We ran r²SCAN+rVV10 on R-3m Bi3Se4(0001) on P4bm Ba2TiSi2O8(100) and found that its shortest distance across is 2.16 Å and its interface dipole is 1.58 eV.
We ran r²SCAN+rVV10 on Fm-3m ThP(100) on Fddd BaAu2P4(011) and found that its shortest distance across is 2.48 Å and its interface dipole is -1.67 eV.
When I4/mmm BaO2(001) on F-43m SiC(100) is calculated with r²SCAN+rVV10, the shortest distance across is 1.54 Å.
When IrO₂(110)/HfS₂(0001) is calculated with r²SCAN+rVV10, the shortest distance across is 2.88 Å and the interface dipole is 0.212 eV.
When Rh₂P(100)/RbCaF₃(100), fit 2 is calculated with r²SCAN+rVV10, the shortest distance across is 2.40 Å and the interface dipole is 2.47 eV.
We ran r²SCAN+rVV10 on WC(10-10)/ScTaO₄(110), fit 2 and found that its shortest distance across is 1.36 Å and its interface dipole is 0.515 eV.
When Cu(111)/CdTe(110) is calculated with r²SCAN+rVV10, the shortest distance across is 2.57 Å and the interface dipole is 0.536 eV.
When YPd₃(111)/Ta₂O₅(100) is calculated with r²SCAN+rVV10, the shortest distance across is 2.32 Å and the interface dipole is -0.493 eV.